| formula | symmetry | system | theory | remark | isotropic ²⁷Al hyperfine coupling a [MHz] | axial ²⁷Al hyperfine coupling b (A∥ = a + 2b) [MHz] |
|---|---|---|---|---|---|---|
| 2H-AlN | - | potassium at the aluminum position, charge -1, spin 1/2, about Cs symmetry, nucleus: Al with 4 N at 1.88 to 1.91 Å, 3.19 Å from the atom with the most spin | HSE06 | the isotropic part lacks core polarization | 1.30 | 0.72 |
| alpha-Al2O3 | R-3c | Ru on Al's site, charge 0, spin 1/2, about C3 symmetry, nucleus: Al with 6 O at 1.85 to 1.99 Å, 3.54 Å from the atom with the most spin, mean of 3 alike | PBEsol on HSE06 geometries | the isotropic part lacks core polarization | 3.69 | 0.74 |